First-principles data

Crystal, Case, Functional, Remark, Average bond length for the stretching mode [angstrom]
α-cristobalite SiO2(101) with 4.9 single silanols per nm², "band of the Hf-H stretch of HfH bonded to four O (one mode per cell) at the reacting site after the step O-Hf(OMe)3* → O-HfH(OMe)2* + H2C=O (earlier: Hf(OMe)4 monomer binds at O-H and loses OMe as MeOH), 1.6 nm² cell", rev-vdW-DF2, the product may have lower forms, 1.848